rhombohedral Ca₃Zn₃BiAs₂H₃ (R3) by DFT-PBEsol (remark: without LO-TO splitting) → highest Γ-point phonon frequency 1316 cm⁻¹